Calculated properties

| compound | symmetry | system | theory | result |
|---|---|---|---|---|
| InSb | Pa-3 | (001) surface, 4.0 Å film | r2SCAN | surface energy σ 0.3 J m-2 |
| strontium zirconium hafnium oxide (Sr₃ZrHf₂O₉) | Cmmm | - | RPBE | electron effective mass m* 0.52 m0 |